{"compound": "MgAs2", "space_group": "I4122", "method": "PET-MAD-S 1.6 (machine-learned potential)", "lowest q = 0 optical phonon frequency ν_opt (minus sign if imaginary) [cm^-1]": 76.14, "average lattice thermal conductivity at room temperature [W/(m K)]": 6.635, "lattice contribution to the thermal conductivity normal to the c axis at room temperature [W/(m K)]": 5.643, "lattice thermal conductivity in the c direction at room temperature [W/(m K)]": 8.620, "directionally averaged lattice thermal conductivity at room temperature without isotope scattering [W/(m K)]": 6.697}
{"compound": "Nb2Ni", "space_group": "I4/mcm", "system": "+2.4% biaxial strain in the (100) plane", "method": "DFT-HSE06", "lowest q = 0 optical phonon frequency ν_opt (minus sign if imaginary) [cm^-1]": 98.47}
{"compound": "ordered GaP0.2Sb0.8", "space_group": "I-4", "method": "DFT-PBEsol", "lowest q = 0 optical phonon frequency ν_opt (minus sign if imaginary) [cm^-1]": 68.28, "average lattice thermal conductivity at room temperature [W/(m K)]": 15.20, "lattice contribution to the thermal conductivity normal to the c axis at room temperature [W/(m K)]": 15.29, "lattice thermal conductivity in the c direction at room temperature [W/(m K)]": 15.02, "directionally averaged lattice thermal conductivity at room temperature without isotope scattering [W/(m K)]": 15.40}
{"compound": "ordered Mg0.25Cd0.5Zn0.25Se", "space_group": "R3m", "method": "DFT-r2SCAN", "lowest q = 0 optical phonon frequency ν_opt (minus sign if imaginary) [cm^-1]": 29.39}
{"compound": "Ti2MoPt", "space_group": "Fm-3m", "method": "DFT-PBEsol", "lowest q = 0 optical phonon frequency ν_opt (minus sign if imaginary) [cm^-1]": 185.8}
{"compound": "Si5C3", "space_group": "R3m", "system": "uniaxial strain ε = -2% along [0001]", "method": "DFT-PBEsol", "lowest q = 0 optical phonon frequency ν_opt (minus sign if imaginary) [cm^-1]": 85.24}
{"compound": "MoP2 (molybdenum diphosphide)", "space_group": "Cmc21", "system": "(100)-plane biaxial strain: -2%", "method": "PET-MAD-S 1.6 (machine-learned potential)", "lowest q = 0 optical phonon frequency ν_opt (minus sign if imaginary) [cm^-1]": 203.7}
{"compound": "HfTa2MoO6", "space_group": "R3", "method": "DFT-r2SCAN", "lowest q = 0 optical phonon frequency ν_opt (minus sign if imaginary) [cm^-1]": -109.9}
{"compound": "Co (cobalt)", "space_group": "R-3m", "method": "DFT-HSE06", "remark": "doubtful: the run may have ended in a false, metastable or unconverged electronic or spin state", "lowest q = 0 optical phonon frequency ν_opt (minus sign if imaginary) [cm^-1]": 29.65}
{"compound": "Cu2HfSTe2", "space_group": "C2/m", "method": "PET-OMat-S (machine-learned potential)", "lowest q = 0 optical phonon frequency ν_opt (minus sign if imaginary) [cm^-1]": 40.82, "average lattice thermal conductivity at room temperature [W/(m K)]": 2.378, "directionally averaged lattice thermal conductivity at room temperature without isotope scattering [W/(m K)]": 2.396}
{"compound": "Al3PSb2", "space_group": "Pmm2", "method": "DFT-r2SCAN", "lowest q = 0 optical phonon frequency ν_opt (minus sign if imaginary) [cm^-1]": 55.86, "average lattice thermal conductivity at room temperature [W/(m K)]": 25.66, "directionally averaged lattice thermal conductivity at room temperature without isotope scattering [W/(m K)]": 26.15}
{"compound": "BaPtZn2Sn", "space_group": "I4mm", "method": "DFT-HSE06", "lowest q = 0 optical phonon frequency ν_opt (minus sign if imaginary) [cm^-1]": 47.69}